{"compound": "Sc3GaAl4N8", "space_group": "Cm", "system": "neutral N vacancy (site 2 of 8), 32-atom cell", "method": "DD-r2SCANH", "calculated E_LUMO − E_HOMO [eV]": 0.000}
{"compound": "CaF5Mn", "space_group": "No. 15", "system": "Sn_Mn center, on 1 of 4 sublattice sites", "method": "HSE", "remark": "not the ground state", "calculated E_LUMO − E_HOMO [eV]": 0.000, "net spin magnetization integrated over the cell [μ_B]": 13, "largest local spin magnetic moment μ_spin [μ_B]": 3.906}